DFT results

WC predicts that Sr2AgO2Cl (space group R-3m) (remark: doubtful: it includes the strain energy of another functional's geometry) has an enthalpy of formation of -2.2 eV atom⁻¹.
HSE12s gives Ge3Si5 (space group R3m) (+0.8% uniaxial strain along [0001]) a volume per atom of 21 Å³/atom.
HSEsol gives Fe6AlGaSi4 (space group I4/mmm) (+1.5% uniaxial strain along [001]) a theoretical E_gap of 0.0 eV.
HISS gives Heusler NbRu2Al (+1.5% uniaxial strain along [111]) (remark: without LO-TO splitting) an ω_max(Γ) of 322 1/cm.
In experiments on Zn2SiO4 (willemite, R-3), the Debye temperature is 815 K (298 K, calorimetric, effective value from heat capacity at room temperature). PET-OMat-S (machine-learned potential) gives zinc orthosilicate (space group I-42m) a C44 of 52.75 GPa, a ν_VRH of 0.339, a speed of sound (longitudinal, polycrystalline) of 5.995 km s⁻¹, a shear sound speed (polycrystalline) of 2.956 km s⁻¹ and a Debye temperature (elastic) of 422.1 K.
r2SCAN+rVV10 gives MgPbSeS (space group P1) (remark: doubtful) an electron effective mass m* of 0.53 m0.
WC predicts that CsLaSe2 (space group P-3m1) has a theoretical E_gap of 2.2 eV.
HISS gives Bi3AsSe6 (space group R3m) a theoretical minimum direct energy gap of 0.678 eV.